Simulation summary

With r²SCAN+U ΔSCF, scaled to measurement, we obtain for γ-C2S (site: Ca1) a Ce³⁺ 4f→5d_1 excitation energy of 2.64 eV and a Ce³⁺ 5d–4f emission energy of 2.17 eV.